{"formula": "AlN", "case": "substitutional Ni impurity at the Al site (Ni_Al), defect conc. 1E20/cm3, q = -1, 2 unpaired e⁻, directional avg., excl. free-carrier scattering", "xc": "PBEsol (partly with r²SCAN force constants) + T-matrix and Boltzmann transport", "remark": "the same calculation in r2SCAN missed its lab check on dopants that give free carriers; the defect's scattering is probably a little low; leaves out scattering by the defect's spin or reorientation; from a small supercell, whose images affect the defect strongly; sensitive to a small gap between the defect's levels", "lattice thermal conductivity at 300 K with defect scattering from force-constant changes only [W/m·K]": 145}
{"formula": "4H-SiC", "case": "Ti–P defect pair (Ti_Si–P_C), on the quasi-cubic site of C and the quasi-cubic site of Si, net spin 0 μB at charge +1 and 1 μB at charge 0", "xc": "DD-r²SCAN", "donor level (0/1+) above E_v [eV]": 2.47, "donor level (0/1+) below E_c [eV]": 1.03}
{"formula": "2×1-reconstructed Si(100) slab with both atoms of every dimer singly F-terminated", "case": "C atom (bonded to 3 H and N; C-N 1.47 Å; one of 3 alike) of intact adsorbed HfCp(NMe2)3, θ = 0.85 nm⁻²", "xc": "PBEsol ΔSCF on r²SCAN+rVV10 geometries", "remark": "not checked against measurements; partly dissociated, with a bond stretched by over 18%; at best metastable, as a reacted form is lower", "C 1s CLS (reference: C bonded to 3 H and 1 N in CpHf(NMe2)3 gas) [eV]": 0.47}
{"formula": "gas-phase protolysis of the Ta–Cp bond in TaCp(CO)4 by HBr, giving TaBr(CO)4 + CpH", "xc": "PW6B95-D3(BJ)//ωB97X-D3(BJ)", "remark": "the same calculation in ωB97M-V missed its lab check on activation energies", "Δ‡H at 298 K (singlet PES, referenced to separated reactants) [kJ mol⁻¹]": 132.9}
{"formula": "PtAl2", "sg": "Fm-3m", "case": "unsupported (110) film with a thickness of 2.29 nm, made, 11-atomic-layer film with current flowing along [1-10] at 300 K", "xc": "PBEsol on rescaled r²SCAN geometries", "remark": "not checked against measurements", "width-normalised Sharvin conductance G_Sh/W [G₀/nm]": 20.8, "ballistic conductance per unit cross-sectional area [×10¹⁵ S/m²]": 0.702, "ratio of ballistic conductance per cross-sectional area to that of the bulk": 0.789, "electrical conductivity normalized to the bulk value for the same constant relaxation time": 0.613}
{"formula": "β-Si3N4(0001) with 6.0 NH2/nm² and 6.0 NH/nm²", "case": "band of the rock of NH2 bonded to Si (one mode per cell) at the reacting site before the step N-MoCl4* + NH3 → N-MoCl3(NH2)* + HCl (earlier: MoCl5 binds at N-H and loses Cl as HCl; one surface proton had also moved), supercell cross-section 1.5 nm²", "xc": "r²SCAN+rVV10", "remark": "such values missed their lab check in r2SCAN+rVV10", "harmonic wavenumber with deuterium substituted for hydrogen [cm^-1]": 735}
{"formula": "reaction SiHCl3* → SiHCl2* + Cl* on Si-terminated PtSi(011) (axes b < a < c) precovered with 3.8 CH2CHCH2 per nm²", "case": "cell cross-section 1.58 nm^2", "xc": "harmonic transition-state theory on optB88-vdW//rev-vdW-DF2", "remark": "the same calculation in rev-vdW-DF2 missed its lab check on clean surfaces' barriers; the barrier may be too high, as the path starts above the reactants' lowest state; the layer rearranges into a higher form than its reference, and a lower one may exist; DFT didn't follow the whole path", "log10 of the forward rate constant in s⁻¹ at 200 °C": -3.3, "log10 of the forward rate constant in s⁻¹ at 300 °C": -0.8, "log10 of the forward rate constant in s⁻¹ at 400 °C": 1.0, "log10 of the site-normalized backward rate constant in s⁻¹ at unit coverages, 300 °C": -9.6, "log10(reaction probability per collision from the gas) at 300 °C, site blocking by the layer ignored": -12.0}
{"formula": "amorphous oxide with a metal composition of In:Ga:Zn = 5:1:6", "case": "O atom (neighbours Zn at 2.01 Å (which has 4 O), In at 2.09 Å (4 O), In at 2.24 Å (5 O), In at 2.30 Å (6 O); 2.6 Å from the defect) at an O vacancy holding one H (charge +1; as H on metal; the missing O was bonded to 3 In and 1 Zn; nearest metals Zn at 2.0 Å, In at 2.3 Å, In at 2.4 Å, In at 2.8 Å and In at 2.8 Å)", "xc": "HSE06 ΔSCF on r²SCAN geometries", "remark": "not checked against measurements; a learned potential made the glass; without the cell's charged background, about 0.2 eV higher per unit of positive charge", "oxygen 1s core-level binding energy minus its mean value in the film without defects [eV]": 0.58}
{"formula": "(101) surface of α-cristobalite SiO2 with a single-silanol density of 4.9 nm⁻²", "case": "etch step (*CH2)SiF3 + HF(g) + H2O(g) → *CH3 + H2O(g) + SiF4(g) (HF breaking the last Si-C back bond, with H2O as the proton's relay), supercell cross-section 1.63 nm²", "xc": "rev-vdW-DF2//r²SCAN+rVV10", "remark": "r2SCAN+rVV10 missed its lab check on barriers", "reaction barrier measured from the adsorbed initial state [eV]": 1.79, "ΔE‡ measured from the separated reactants [eV]": 0.42, "reverse activation barrier with respect to the adsorbed final state [eV]": 2.01}
{"formula": "O interstitial in amorphous In-Ga-Zn-O (In:Ga:Zn = 1:1:2)", "case": "site hosting a peroxide anion at net defect charge 0, cation–O distances 1.93 Å (Ga) and 2.04 Å (Zn) for one atom, 1.89 Å (Ga) and 1.97 Å (Zn) for the other", "xc": "HSE06 hybrid DFT", "remark": "a learned potential made the glass; not checked against measurements, and a related check on crystals missed; a single hole may be bound too weakly; one site in one model; includes a lasting rearrangement of the glass", "correlation energy U including structural relaxation [eV]": -0.42}
{"formula": "cyclo-CH(SiH3)CHCHCHCH adsorbed on the Si/Ti-terminated Ti5Si3(0001) surface", "xc": "optB88-vdW//rev-vdW-DF2", "remark": "the same calculation in rev-vdW-DF2 missed its lab check; the program warned about an electronic state; some starts fell apart, so it may be short-lived", "binding energy to the surface (negative if bound) [eV]": -2.58, "reaction energy to form it from the gases SiH4, CH4 and H2 [eV]": 3.38}
{"formula": "GaAs", "case": "vacancy–Ga defect pair (V_As–Ga_As), N↑ − N↓ equivalent to 1 μB at q = -2 and 0 μB at q = -3, higher-lying local minimum at q = -2", "xc": "r2SCAN meta-GGA", "remark": "one charge is never the lowest (negative U); the same atoms are lower as another defect; such values missed their lab check", "lattice relaxation energy in charge state -2, starting from the relaxed structure of charge state -3 [eV]": 0.12, "HR factor, q = -2, starting at the q = -3 geometry": 9.2, "accepting-mode phonon energy ħΩ for charge state -2, along the -2/-3 configuration coordinate [meV]": 12, "lattice relaxation energy in charge state -3, starting from the relaxed structure of charge state -2 [eV]": 0.16, "HR factor, q = -3, starting at the q = -2 geometry": 11, "accepting-mode phonon energy ħΩ for charge state -3, along the -2/-3 configuration coordinate [meV]": 14}
{"formula": "amorphous In-Zn oxide (In:Zn = 5:1)", "case": "In atom (neighbours O at 2.05, 2.06, 2.15, 2.15 and 2.24 Å; nearest metal In at 3.20 Å; 2.44 Å from the defect) at an O vacancy (charge +2; the missing O was bonded to 2 In and 2 Zn; nearest metals Zn at 2.3 Å, In at 2.4 Å, In at 2.4 Å, Zn at 2.7 Å and In at 3.8 Å)", "xc": "r2SCAN meta-GGA", "remark": "such values missed their lab check, which had only other elements; a learned potential made the glass", "¹¹⁵In NQCC (C_Q) [MHz]": 360, "electric-field-gradient (EFG) asymmetry η": 0.73}
{"formula": "ZrSi2", "sg": "Cmcm", "case": "Pd diffusing by the vacancy mechanism, on Zr's site, paired with a Zr vacancy, axes c < a < b", "xc": "r2SCAN meta-GGA", "remark": "this method missed its lab check", "activation energy for diffusion with a frozen-in vacancy concentration [eV]": 3.53}
{"formula": "N grain-boundary diffusion in the (10-12)[1-210] symmetric tilt GB of HCP Ru", "xc": "r2SCAN meta-GGA", "remark": "this method missed its lab check", "substitutional nitrogen energy relative to the most stable nitrogen state there [eV]": 1.27, "energy difference between interstitial N and the most stable state of N there [eV]": 0.00}
{"formula": "clean GaP(001)-(2×4) with surface heterodimers", "case": "reaction Ga(C2H5)3(g) → Ga(C2H5)2* + C2H5* (dissociative adsorption; Ga(C2H5)2 goes to the P atom and C2H5 to the Ga atom) at the two atoms of one dimer (bare Ga and bare P), periodic surface cell, 2.36 nm²", "xc": "r²SCAN+rVV10", "remark": "not checked against measurements", "energy of adsorption before reaction, with negative values for bound states [eV]": -1.16, "reaction energy ΔE, separated reactants → product [eV]": -1.61}
{"formula": "amorphous oxide with a metal composition of In:Ga:Zn = 1:1:4", "case": "Zn atom (with a share of the trapped electrons; neighbours O at 1.97, 2.09 and 2.11 Å; nearest metal Zn at 2.42 Å; 1.53 Å from the defect) at an O vacancy with one H 4.2 Å away (charge -1; as H on metal; the missing O was bonded to 4 Zn; the metals nearest to the vacant site are Zn at 1.5 Å, Zn at 1.7 Å, In at 2.1 Å, Zn at 2.7 Å and Zn at 3.3 Å)", "xc": "r2SCAN meta-GGA", "remark": "such values missed their lab check; a learned potential made the glass; it may ionize in a larger cell; metals trap two of the electrons, and in HSE06 such forms are almost never as stable as charge +1", "⁶⁷Zn quadrupolar coupling constant C_Q [MHz]": 13.2, "electric-field-gradient (EFG) asymmetry η": 0.65}
{"formula": "bare Ir(111) slab", "case": "O atom (in C2CoNO3; bonded to C; O-C 1.17 Å) of reacted Co(CO)3(NO) (split into C2CoNO3 (on Ir) and CO (on Ir)), θ = 0.98 nm⁻²", "xc": "RPBE ΔSCF on r²SCAN+rVV10 geometries", "remark": "not checked against measurements; other products may be lower", "O 1s binding energy shift relative to O bonded to C in gas-phase Co(CO)3(NO) (work function of the adsorbate-free surface added) [eV]": -3.54}
{"formula": "CO on bare t-W2N(001) (β-Mo2N structure type)", "case": "associative (non-dissociative) adsorption at 0.68 nm⁻²", "xc": "vdW-DF2", "remark": "the surface is metastable, as it has a lower form", "shortest C(adsorbate)-W(surface) bond length [Å]": 2.06}
{"formula": "2H-MoS2", "case": "N–C defect pair (N_S–C_S), 2H structure, cell fixed at measured values, net charge -1, local symmetry C_3v", "xc": "DFT (PBEsol)", "C-N bond distance at the defect site [Å]": 1.548}
{"formula": "InAlP2 (P-4m2) with 6.25% of the P sites occupied by Si (1.4×10²¹ cm⁻³)", "case": "ordered alloy, periodically repeated neutral dopants, lattice constants fixed at the undoped r2SCAN values, no SOC", "xc": "TASK on r²SCAN geometries", "remark": "not checked against measurements", "depth of E_F below the valence-band edge for rigid undoped-host bands with the same hole count [eV]": 0.307, "D(E_F) for rigid bands of the pure host at matched hole density [per eV per cm³]": 9e+21}
{"formula": "MgO", "case": "Ti–F defect pair (Ti_Mg–F_O), charge-state-specific ground-state geometry", "xc": "HSE06 hybrid DFT", "remark": "the supercell may bias an open shell's anisotropy; not checked against measurements", "sensitivity of the defect formation energy to biaxial tensile strain in the (001) plane, charge state +1, electron chemical potential at the VBM [meV/%]": -78, "∂E_form/∂ε for [110] uniaxial loading with free lateral relaxation, tensile strain positive, charge +1, Fermi energy at the VBM [meV/%]": -37}
{"formula": "interstitial H in amorphous Sn-Zn oxide (Sn:Zn = 1:2)", "case": "mean over sites", "xc": "HSE06 + transition-state theory with r²SCAN prefactors", "remark": "a learned potential made the glass; not checked against measurements; only 6 of 18 sites gave a value; in r2SCAN it would probably ionise first at some sites", "log10 of the hop rate (s⁻¹) for the lowest-barrier jump of metal-bound H to form a hydroxyl, charge state -1, 100 °C": 3.1, "log10 of the hop rate (s⁻¹) for the lowest-barrier jump of metal-bound H to form a hydroxyl, charge state -1, 250 °C": 6.0, "log10 of the hop rate (s⁻¹) for the lowest-barrier jump of metal-bound H to form a hydroxyl, charge state -1, 400 °C": 7.7}
{"formula": "cubic Sc2O3", "sg": "Ia-3", "case": "interstitial Ar, in the lowest form on its migration path", "xc": "HSE06 hybrid DFT", "remark": "not checked against measurements", "minimum principal component of the elastic dipole tensor for q = 0 (positive = expansive) [eV]": 10.8, "median of the three elastic dipole tensor eigenvalues for the defect with charge 0 (positive when the crystal tends to expand) [eV]": 29.1, "elastic dipole tensor, max. principal value (q = 0, > 0 for expansion) [eV]": 29.1}